DFT results

crystal  system  functional  remark  result
reaction Rh(acac)(CO)2* → Rh(CO)2* + acac* on Si-terminated MnP-type RhSi(011) (axes b < a < c)  acac: acetylacetonate  harmonic transition-state theory on RPBE//rev-vdW-DF2  -  decadic logarithm of the forward rate coefficient in s⁻¹ at 200 °C 13.0; decadic logarithm of the forward rate coefficient in s⁻¹ at 300 °C 13.0; decadic logarithm of the forward rate coefficient in s⁻¹ at 400 °C 13.0; common logarithm of the rate constant of the back reaction in s⁻¹ per site, at 300 °C and unit coverages 8.5; log10 of the reactive sticking coefficient at 300 °C 0.0
reaction AlH(Me-amd)* → Al(Me-amd)* + H* on Al/Rh-terminated RhAl(110)  Me-amd: N,N'-dimethylacetamidinate  harmonic transition-state theory on optB88-vdW//rev-vdW-DF2  the same calculation in rev-vdW-DF2 missed its lab check on barriers  decadic logarithm of the forward rate coefficient in s⁻¹ at 200 °C 12.8; decadic logarithm of the forward rate coefficient in s⁻¹ at 300 °C 12.9; decadic logarithm of the forward rate coefficient in s⁻¹ at 400 °C 12.9; common logarithm of the rate constant of the back reaction in s⁻¹ per site, at 300 °C and unit coverages 12.6
cleavage of hydrogen from surface-bound SiH2, with SiH and H both staying adsorbed, on tetragonal WSi2(112) terminated by silicon  -  harmonic transition-state theory on r2SCAN+rVV10//rev-vdW-DF2  the same calculation in rev-vdW-DF2 missed its lab check on barriers; the barrier may be too low, as DFT didn't follow the whole path  decadic logarithm of the forward rate coefficient in s⁻¹ at 200 °C 6.3; decadic logarithm of the forward rate coefficient in s⁻¹ at 300 °C 7.4; decadic logarithm of the forward rate coefficient in s⁻¹ at 400 °C 8.2; common logarithm of the rate constant of the back reaction in s⁻¹ per site, at 300 °C and unit coverages 5.3
the reaction SiClI2* → SiClI* + I* on Co/Si-terminated CoSi(100)  -  harmonic transition-state theory on optB88-vdW//rev-vdW-DF2  the same calculation in rev-vdW-DF2 missed its lab check on barriers  decadic logarithm of the forward rate coefficient in s⁻¹ at 200 °C 10.5; decadic logarithm of the forward rate coefficient in s⁻¹ at 300 °C 10.9; decadic logarithm of the forward rate coefficient in s⁻¹ at 400 °C 11.1; common logarithm of the rate constant of the back reaction in s⁻¹ per site, at 300 °C and unit coverages 11.0